{"compound": "FeRu2Ir6 intermetallic", "space_group": "C2/m", "method": "r2SCAN", "plasma frequency [eV]": 3.61, "rms Fermi velocity [×10⁵ m/s]": 2.79, "resistivity times mean free path [×10⁻¹⁶ Ω m²]": 11.7, "lowest plasma frequency [eV]": 3.18, "highest plasma frequency [eV]": 4.02, "resistivity times mean free path along best axis [×10⁻¹⁶ Ω m²]": 9.55}
{"compound": "yttrium platinum silicide Y4Pt3Si", "space_group": "Pmm2", "method": "r2SCAN", "elastic constant (C44) [GPa]": 41.9, "elastic constant (C55) [GPa]": 19.2, "elastic constant (C66) [GPa]": 48.6}